First-principles data

When the neutral V_Li defect in ordered KLiS0.5Se0.5 (#99) (simulation box of 24 atoms) is calculated with DFT-HSE06, the calculated widest gap in the density of states around EF is 3.349 eV, the calculated energy gap between occupied and unoccupied states is 0.128 eV, the total magnetization of the cell is 1 μB and the maximum local spin moment is 0.268 μB.